Calculated properties

PBEsol + Landauer transport predicts that Ti_Al at the Σ3 (112)[1-10] STGB in L1₂ Al3Sc (solute concentration per unit boundary area: 0.61 nm⁻²) (remark: the same calculation in r2SCAN missed its lab check on pure metals' clean boundaries; may not be converged) has a change in specific resistance relative to the clean grain boundary of -0.050 fΩ m², a specific resistance (resistance × area) of 1.69 fΩ m², a mean electron reflectivity of 48.8 % and an areal Landauer conductance of 0.2890 ×10¹⁵ S/m². harmonic transition-state theory on rev-vdW-DF2 predicts that the reaction SiH3CH3* → CH3* + SiH3* on Ru/Si-terminated CsCl-type RuSi(110) precovered with 2.1 tmm per nm² (0.97 nm² cell, tmm: trimethylenemethane) (remark: this method missed its lab check on clean surfaces' barriers; it may split as it lands; the surface itself rearranges) has a lg(k_fwd/s⁻¹) at 200 °C of -9.3, a lg(k_fwd/s⁻¹) at 300 °C of -5.4 and a lg(k_fwd/s⁻¹) at 400 °C of -2.8. RPBE on r2SCAN geometries gives the recoil ejection of HfF4 from the surface of reconstructed F-terminated a-HfO2 surface (HfF4 kicked as a unit along the outward surface normal, shared ligands included, bound by 2 Hf-O and 3 F-Hf bonds, Hf 1.90 Å below the topmost atom, 1.19 nm² supercell, T = 0 K) (remark: not checked against measurements; a learned potential made the glass) a frozen-fragment dissociation energy for loss of neutral HfF4 of 10.24 eV. rev-vdW-DF2//r2SCAN+rVV10 gives the reaction GaCl3(g) → GaCl2* + Cl* (dissociative adsorption; GaCl2 goes to the P atom and Cl to the Ga atom) at two bonded surface atoms (bare Ga and bare P) on pristine GaP(110) (in-plane supercell area of 1.25 nm²) (remark: r2SCAN+rVV10 missed its lab check on barriers) an activation energy from the adsorbed state of 0.75 eV, a ΔE_TS (vs. separated reactants) of -1.51 eV, a reverse barrier height of 0.18 eV and an overall barrier height, max(E_j − E_i) over all states i and later states j of 0.75 eV. PBEsol on r2SCAN geometries predicts that Re migration by the vacancy mechanism in RhSi (Pnma) (on Rh's site, paired with a vacancy of Rh, axes b < a < c) (remark: not checked against measurements; activation energies built on it missed their lab check) has an energy barrier for migration parallel to [010] of 3.00 eV, an upper bound on the migration barrier within the (001) plane of 3.16 eV, an upper bound on the migration barrier for three-dimensional diffusion of 4.05 eV and a highest saddle-point energy for solute jumps, relative to the most stable solute–vacancy pair of 3.00 eV. r²SCAN predicts that Sc_Al in CuAl2 (I4/mcm) (Δμ_i ≤ 0 and vacancy E_f ≥ 0 as the only bounds on the rich limits, no limits from other compounds) (remark: not checked against measurements) has a heat of solution of bulk scandium at the Cu-rich limit of -1.08 eV and a heat of solution of bulk scandium at the Al-rich limit of -0.84 eV. r2SCAN on HSE06 geometries predicts that Ge on Si's site next to Se on Si's site in diamond cubic Si (Fd-3m) (charge +1, spin 1/2, about C3v symmetry, nucleus: Si with 4 Si at 2.35 to 2.36 Å, 3.67 Å from the atom with the most spin, mean of 3 alike) (remark: probably depends on the cell's size) has a local spin population from Voronoi analysis of 0.010 electrons. PBEsol on r2SCAN geometries predicts that Os_Mo in MoP (P-6m2) (remark: not checked against measurements) has a dissolution energy of Os with elemental bulk Os and Mo as reference states of 1.58 eV. HSE06 ΔSCF on r2SCAN+rVV10 geometries predicts that a Cl atom (bonded to Zr of the surface) of reacted MoO2Cl2 (split into ClMoO2 (on O and Zr) and Cl (on Zr)) on bare, unpassivated (001) surface of the monoclinic polymorph of ZrO2 (θ = 0.93 nm⁻²) (remark: not checked against measurements; the surface is metastable, as it has a lower form; other products may be lower) has a Cl 2p3/2 binding energy minus that of Cl bonded to Mo in gaseous MoO2Cl2 of -3.35 eV. ωB97M-V/C-PCM//B3LYP-D4 predicts that the aqueous cleavage of the Si-Si bond of Si(OH)3-Si(OH)3 (a cluster model of silicon) by F⁻ (associative attack at 1 molar etchant, with 3 more water molecules included explicitly) (remark: this method missed its lab check; the change with temperature is unreliable) has a log10 of the per-bond transition state theory rate in s⁻¹ at 80 °C in 1 M etchant of 3.2. HSE06 on r2SCAN geometries predicts that an extra Ga atom in amorphous Zn2SiO4 (charge +1, Fermi level at mid-gap, mean over cells' lowest sites) (remark: not checked against measurements; a learned potential made the glass) has an incorporation energy relative to an isolated Ga atom of -3.53 eV. rev-vdW-DF2 gives surface-bound CH3OH on aluminum-terminated Ni2Al3(10-11) a shortest adsorbate-to-substrate O–Al bond distance of 2.00 Å, a r_max(C–H), adsorbate-internal bonds of 1.10 Å, a C–O bond length in the adsorbate of 1.46 Å and an O–H bond length in the adsorbate of 0.99 Å.